Simulation summary

compound, space group, case, method, remark, isotropic ¹⁷O hyperfine coupling a [MHz], axial ¹⁷O hyperfine coupling b (A∥ = a + 2b) [MHz], quadrupole coupling eQVzz/h of ¹⁷O [MHz], net spin on the atom (in its Voronoi cell) [electrons]
monoclinic ZrO2, P21/c, "nearest-neighbor Ta(Zr)–N(O) pair, charge +1, spin 1/2, on the O site with 3 Zr at a mean 2.09 Å, about C1 symmetry, nucleus: O with 3 Zr at 2.06 to 2.15 Å, 2.82 Å from the atom with the most spin", PBEsol on HSE06 geometries, this charge is never the stable one, -4.16, -5.38, 0.70, 0.034
baddeleyite-type HfO2, -, "nearest-neighbor Li(i)–Ca(Hf) pair, charge 0, spin 1/2, about C1 symmetry, nucleus: O with 3 Hf at 2.11 to 2.15 Å and 1 O at 2.29 Å, 2.29 Å from the atom with the most spin", PBEsol on HSE06 geometries, this charge is never the stable one, -35.4, -54.9, -5.33, 0.352